Within HSE, a substitutional nitrogen impurity (N_O) in low-density (5.53 g cm⁻³) amorphous InGaZnO4 (fourfold O site in the pristine host, with Zn at 1.98 Å and In at 2.15, 2.40 and 2.40 Å) (remark: a learned potential made the glass; not checked against measurements, and a related check on crystals missed; one site in one model) is found to have a transition level above valence band (+1/-1) of 2.21 eV.
substitutional Cl at the S site in a freestanding 2H-WS2 monolayer under a tensile biaxial strain of 2% was studied in r²SCAN+rVV10+SOC (remark: depends on the cell's size; a carrier spreads over the cell; such values missed their lab check), where its transition level above valence band (+1/0) equals 0.96 eV, its transition level below conduction band (+1/0) equals 0.47 eV and its transition level relative to the vacuum level (+1/0) equals -4.83 eV.
An Y_Al center in α-aluminum oxide (total spin moment of 1 μB in the +1 charge state and 0 μB in the 0 charge state) was studied in HISS (remark: this method missed its lab check), where its transition level above valence band (+1/0) equals 0.88 eV and its transition level below conduction band (+1/0) equals 8.57 eV.
The Si_Ga-V_N complex in wurtzite gallium nitride (space group No. 186) (spin magnetic moments of 1 and 0 μB in charge states +3 and +2, respectively, metastable in charge state +2) was studied in DD-r²SCAN (remark: one charge is never the lowest (negative U); the pair isn't bound at some charges), where its transition level above valence band (+3/+2) equals 0.70 eV and its transition level below conduction band (+3/+2) equals 2.99 eV.
The F_O-V_O complex in ordered Hf0.5Zr0.5O2 (space group No. 7) (alloy with ordered site occupancies, energetically preferred defect structure taken separately for each charge) was studied in HSE (remark: not checked against measurements), where its transition level above valence band (+1/0) equals 4.95 eV, its pressure coefficient of the transition level's height above the valence band (+1/0) equals 8 meV/GPa and its pressure coefficient of the transition level's depth below the conduction band (+1/0) equals 3 meV/GPa.
A H_i center in wurtzite beryllium oxide (space group No. 186) was studied in DD-RSH-CAM (remark: the host's gap may be too wide; this method missed its lab check), where its transition level above valence band (+1/-1) equals 7.03 eV and its transition level below conduction band (+1/-1) equals 4.64 eV.
Within r²SCAN with HSE06 band edges, B on Te's site in α-TeO2 (space group P41212) (remark: the host's gap may be too narrow; the carriers probably lie mostly on the host's atoms) is found to have a transition level above valence band (+1/-1) of 0.84 eV and a transition level below conduction band (+1/-1) of 3.32 eV.
An In_Nb center in ferroelectric lithium niobate (space group No. 161) was studied in r²SCAN with HSE06 band edges (remark: a charge may not be stable; the host's gap is unsure; the carriers probably lie mostly on the host's atoms), where its transition level above valence band (+3/+2) equals 1.04 eV and its transition level below conduction band (+3/+2) equals 3.99 eV.
Within HSE, C on Si's site next to interstitial H in β-Si3N4 (space group P63/m) (net spin 0 μB at charge -1 and 1 μB at charge -2) (remark: it has rearranged away from the named sites; one charge is never the lowest (negative U)) is found to have a transition level above valence band (-1/-2) of 4.89 eV and a transition level below conduction band (-1/-2) of 0.87 eV.
An As_O center in α-quartz silica (space group No. 154) (spin magnetic moments of 1 and 0 μB in charge states +2 and +1, respectively, metastable in charge state +2) was studied in HSE (remark: the spin is unsure; a lower state was found), where its transition level above valence band (+2/+1) equals 1.01 eV and its transition level below conduction band (+2/+1) equals 6.82 eV.
A Zr_Y center in trigonal yttrium oxyfluoride was studied in r²SCAN with HSE06 band edges (remark: less sure for a partly filled d or f shell; a charge may not be stable; the carriers may be the host's own; the host's gap may be too narrow; this method missed its lab check), where its transition level above valence band (-2/-3) equals 6.44 eV and its transition level below conduction band (-2/-3) equals 0.20 eV.
A Mg_Si center in 4H-silicon carbide (space group No. 186) (at the k site of Si, total magnetic moment 2 μ_B for q = 0 and 1 μ_B for q = -1) was studied in HISS (remark: this method missed its lab check), where its transition level above valence band (0/-1) equals 0.91 eV and its transition level below conduction band (0/-1) equals 2.77 eV.
A Ta_i center in hafnia (space group No. 29) was studied in r²SCAN with HSE06 band edges (remark: a lower state may be missing; spin-orbit coupling matters here, and is left out; less sure for a partly filled d or f shell; an unsure finite-size correction; the host's gap may be too narrow), where its transition level above valence band (+5/+4) equals 2.67 eV, its transition level below conduction band (+5/+4) equals 3.42 eV, its transition level above valence band (+4/+3) equals 3.13 eV and its transition level below conduction band (+4/+3) equals 2.95 eV.
an adatom of Sn on free-standing monolayer GaS was studied in r²SCAN+rVV10+SOC (remark: such values missed their lab check), where its transition level above valence band (+2/+1) equals 0.03 eV, its transition level below conduction band (+2/+1) equals 2.78 eV, its transition level relative to the vacuum level (+2/+1) equals -6.47 eV, its transition level above valence band (+1/0) equals 1.56 eV, its transition level below conduction band (+1/0) equals 1.24 eV and its transition level relative to the vacuum level (+1/0) equals -4.93 eV.
the vanadium substitutional V_Zr in free-standing ML 1T-ZrSe2 was studied in rev-vdW-DF2 (remark: a shallow level, mostly set by the cell's size; depends on the cell's size; such values missed their lab check), where its transition level above valence band (0/-1) equals 0.27 eV, its transition level below conduction band (0/-1) equals 0.19 eV and its transition level relative to the vacuum level (0/-1) equals -5.49 eV.
A Hg_C center in diamond (carbon) (total spin moment of 3 μB in the +1 charge state and 2 μB in the 0 charge state) was studied in HSE (remark: the spin is unsure), where its transition level above valence band (+1/0) equals 1.70 eV and its transition level below conduction band (+1/0) equals 3.59 eV.
Re_W + H adatom pair in a suspended 2H-WSe2 monolayer was studied in r²SCAN+rVV10+SOC (remark: the same atoms are lower as another defect; such values missed their lab check), where its transition level above valence band (+2/+1) equals -0.55 eV, its transition level below conduction band (+2/+1) equals 1.97 eV, its transition level relative to the vacuum level (+2/+1) equals -5.64 eV, its transition level above valence band (+1/0) equals 0.02 eV, its transition level below conduction band (+1/0) equals 1.40 eV and its transition level relative to the vacuum level (+1/0) equals -5.07 eV.
Interstitial Mn in rutile TiO2 (space group P42/mnm) was studied in G0W0 from r²SCAN + r²SCAN relaxation energies (remark: a lower state may be missing; less sure for a partly filled d or f shell; a charge may not be stable; an unsure finite-size correction; the host's gap is unsure; a doubtful quasiparticle; not converged with the cell's size; not checked against measurements), where its transition level above valence band (+7/+6) equals -0.16 eV.
Within HSE, interstitial Ti in B-Ta2O5 (space group C2/c) (remark: a lower state may be missing; less sure for a partly filled d or f shell; a charge may not be stable; the host's gap is unsure; this method missed its lab check) is found to have a transition level above valence band (+3/+2) of 3.98 eV, a transition level below conduction band (+3/+2) of 0.78 eV, a transition level above valence band (+2/+1) of 4.22 eV, a transition level below conduction band (+2/+1) of 0.54 eV, a transition level above valence band (+1/0) of 4.41 eV and a transition level below conduction band (+1/0) of 0.35 eV.
single-layer h-BN (no substrate) with Ge_B next to V_N was studied in HSE (remark: such values missed their lab check), where its transition level above valence band (+2/+1) equals -1.10 eV, its transition level relative to the vacuum level (+2/+1) equals -7.67 eV, its transition level above valence band (+1/0) equals 0.81 eV, its transition level relative to the vacuum level (+1/0) equals -5.76 eV, its transition level above valence band (0/-1) equals 4.84 eV and its transition level relative to the vacuum level (0/-1) equals -1.73 eV.
Cl_Se substitutional impurity in unsupported Janus monolayer MoSSe with 2H structure was studied in r²SCAN+rVV10 (remark: such values missed their lab check), where its transition level above valence band (+1/0) equals 1.05 eV, its transition level below conduction band (+1/0) equals 0.62 eV, its transition level relative to the vacuum level (+1/0) equals -4.83 eV, its transition level above valence band (0/-1) equals 1.89 eV, its transition level below conduction band (0/-1) equals -0.22 eV and its transition level relative to the vacuum level (0/-1) equals -3.99 eV.
an adatom of Au on free-standing monolayer MoS2 (2H) under 2% biaxial tension was studied in HSE (remark: such values missed their lab check), where its transition level above valence band (+1/0) equals 0.67 eV, its transition level below conduction band (+1/0) equals 1.09 eV and its transition level relative to the vacuum level (+1/0) equals -5.61 eV.
Within HSE06 on r²SCAN geometries, Na dissolved interstitially in a-SiCN:H with 39% H (mean over the most stable site of each cell) (remark: not checked against measurements; the glass is a bond-switching model; charge or spin leaves the guest in some cells) is found to have a transition level above valence band (+1/0) of 3.50 eV.
Within r²SCAN with HSE06 band edges, a H_i center in alpha-aluminium fluoride (space group No. 167) (remark: the host's gap may be too narrow) is found to have a transition level above valence band (+1/0) of 6.64 eV, a transition level below conduction band (+1/0) of 3.87 eV, a transition level above valence band (0/-1) of 8.03 eV and a transition level below conduction band (0/-1) of 2.49 eV.
an extra Ni atom in amorphous Si3N4 (mean over cells' lowest sites) was studied in HSE06 on r²SCAN geometries (remark: not checked against measurements; a learned potential made the glass; the guest binds to a flaw of the glass in some cells), where its transition level above valence band (+2/+1) equals 1.24 eV and its transition level above valence band (+1/0) equals 2.26 eV.
A Mo_i center in β-gallium(III) oxide (space group No. 12) was studied in r²SCAN with HSE06 band edges (remark: a lower state may be missing; less sure for a partly filled d or f shell; an unsure finite-size correction; a charge may not be stable; the host's gap may be too narrow), where its transition level above valence band (+4/+3) equals 2.84 eV, its transition level below conduction band (+4/+3) equals 1.36 eV, its transition level above valence band (+3/+2) equals 2.94 eV and its transition level below conduction band (+3/+2) equals 1.26 eV.
Within HSE, Fe on Se's site in free-standing monolayer 2H-MoSe2 (remark: such values missed their lab check) is found to have a transition level above valence band (+1/0) of 0.63 eV, a transition level below conduction band (+1/0) of 1.34 eV, a transition level relative to the vacuum level (+1/0) of -5.09 eV, a transition level above valence band (0/-1) of 1.48 eV, a transition level below conduction band (0/-1) of 0.49 eV and a transition level relative to the vacuum level (0/-1) of -4.24 eV.
A Si_N center in tantalum(V) nitride (space group No. 63) (8f Wyckoff site, 4 Ta neighbours, mean distance 2.12 Å) was studied in HSE (remark: a charge may not be stable; a lower state may be missing; not checked against measurements), where its transition level above valence band (+5/+1) equals 2.02 eV and its transition level below conduction band (+5/+1) equals 0.25 eV.
An Er_Si center in silicon-I was studied in r²SCAN with HSE06 band edges (remark: not converged with the cell's size; a charge may not be stable; this method missed its lab check; 4f levels left out), where its transition level above valence band (+1/0) equals 0.45 eV, its transition level below conduction band (+1/0) equals 0.69 eV, its transition level above valence band (0/-1) equals 0.67 eV and its transition level below conduction band (0/-1) equals 0.47 eV. In the lab, Si (Fd-3m) shows a defect level below the conduction band of 170 meV, or 0.17 eV (for Er, donor, Er-related defect, thermal activation energy of photocurrent, junction photocurrent spectroscopy).
A Ca_Si center in zinc blende Ge0.5Si0.5 (space group No. 216) was studied in HSE (remark: not converged with the cell's size), where its transition level above valence band (+1/0) equals 0.22 eV and its transition level below conduction band (+1/0) equals 0.87 eV.
Within DD-RSH-CAM, a S_O center in sinoite (disilicon dinitride oxide) (remark: the carriers may be the host's own; a charge may not be stable; the host's gap may be too wide) is found to have a transition level above valence band (+2/+1) of 0.73 eV and a transition level below conduction band (+2/+1) of 7.38 eV.
An Au_In center in zinc blende indium phosphide (space group No. 216) (total spin moment of 3 μB in the +1 charge state and 2 μB in the 0 charge state) was studied in DD-r²SCAN (remark: the spin is unsure), where its transition level above valence band (+1/0) equals 0.11 eV and its transition level below conduction band (+1/0) equals 1.37 eV. Measurements on InP (F-43m) find a defect level below the conduction band of 0.55 eV (for Au, donor, isolated substitutional, DLTS) and a defect level below the conduction band of 0.55 eV (for Au, donor, substitutional, DLTS).